MACE-MPA-0 (machine-learned potential) run on Sc₂Co₃Ir (R3̄m) finished: enthalpy of formation = -0.50 eV/atom
LDA run on ordered In₀.₇₅Al₀.₂₅P₀.₅As₀.₅ (Amm2), uniaxially strained by +1% along [001] finished: computed min. direct gap = 0.284 eV
B3LYP run on CdTiSO₆ (P312) (remark: without LO-TO splitting) finished: highest optical phonon frequency at Γ = 763 1/cm
PBEsol run on SrAu₂AgZn₂ (C2/m) finished: DOS within ~0.4 eV of E_F = 0.352 states/eV per atom
PBEsol run on RbCuCl₂ (P4/nmm) finished: lowest zone-centre optic mode frequency (negative when imaginary) = 30.72 1/cm, average high-frequency dielectric constant = 3.586, zero-frequency electronic refractive index (directional average) = 1.894
HISS run on IrCuAl₂ (Fm3̄m) finished: lowest zone-centre optic mode frequency (negative when imaginary) = 121.6 1/cm
MACE-MPA-0 (machine-learned potential) run on Au₂As (Fm3̄m) (remark: without LO-TO splitting) finished: highest optical phonon frequency at Γ = 77 1/cm
HSE06 run on Bi2Sn3Sb6 (R3m) finished: DOS within ~0.4 eV of E_F = 0.301 states/eV per atom